PET-OMat-S (machine-learned potential) predicts that MnNi2 (space group Fd-3m) (remark: not the ground state) has an enthalpy of formation of -0.03 eV/atom.
PBEsol predicts that Cu3LiS4Ti (space group P-43m) has a bulk modulus B0 of 60 GPa.
TM gives AlAs2Ga3Sb2 (space group Pmm2) (biaxially strained by +1.6% in the (100) plane) an elastic strain energy of 5.966 meV/atom and an average in-plane stress (σxx + σyy)/2 (tensile > 0) of 2.240 GPa.
SevenNet-l3i5 (machine-learned potential) predicts that Ir3SrTi2 (space group P4/mmm) has an elastic modulus C44 of 28.61 GPa, a ν_VRH of 0.387, a longitudinal acoustic velocity (polycrystalline average) of 3.885 km s⁻¹, a speed of sound (shear waves, polycrystal) of 1.671 km s⁻¹ and an elastic Debye temperature θD of 215.5 K.
r2SCAN gives CuO3V (space group Cm) a lowest ω_opt(Γ) (< 0 if imaginary) of 105.5 1/cm.
PBEsol predicts that GaH4Rb (space group F-43m) (remark: without LO-TO splitting) has a highest optical phonon frequency at Γ of 1783 1/cm.
PET-OMat-S (machine-learned potential) gives CuInMgTi (space group P4mm) an enthalpy of formation of -0.11 eV/atom.
PBEsol gives C5Si2Ta2Ti (space group P3m1) an elastic modulus C33 of 386.6 GPa, an elastic modulus C44 of 50.51 GPa, a ν_VRH of 0.319, a longitudinal acoustic velocity (polycrystalline average) of 6.678 km s⁻¹, a speed of sound (shear waves, polycrystal) of 3.445 km s⁻¹ and an elastic Debye temperature θD of 498.5 K.
PET-OMat-S (machine-learned potential) predicts that P2Sr3 (space group C2/m) has a V/N of 32.9 Å³/atom.
MS-B86bl predicts that MnSb2 (space group I4/mcm) (remark: doubtful) has an electron spin polarization in an energy window around EF of 9.24 %.
r2SCAN gives Ba2CuO6Se (space group Fm-3m) a V/N of 12.6 Å³/atom.
r2SCAN gives Cd2Pb2SSeTe2 (space group Pm) a hole effective mass (harmonic mean over directions) of 0.501 m0.
PET-OMAD-S (machine-learned potential) predicts that W2GeSi3 (space group P4/mmm) (remark: without LO-TO splitting) has a highest optical phonon frequency at Γ of 419 1/cm.
r²SCANh gives Lu2S2Te (space group P-3m1) (on the lattice of La2S2Te) a calculated energy gap of 2.49 eV.
WC gives SiGe (space group R-3m) a V/N of 21.4 Å³/atom.
r2SCAN predicts that Cd4Mg2SSe4Te (space group C2/m) (biaxially strained by -0.75% in the (001) plane) has an elastic strain energy of 0.964 meV/atom and an average in-plane stress (σxx + σyy)/2 (tensile > 0) of -0.928 GPa.